DFT results

hydroxylated bixbyite Y2O3(111), with 3.1 bridging OH per nm², reaction O-H* + InMe3 → O-InMe2* + CH4 (first ligand exchange), 1.94 nm² cell | r2SCAN+rVV10 | Bader atomic charge Q(H) of the reacting atom in the transition-state structure: 0.42 e | Bader atomic charge Q(In) of the reacting atom in the transition-state structure: 1.39 e | Bader atomic charge Q(C) of the reacting atom in the transition-state structure: -0.40 e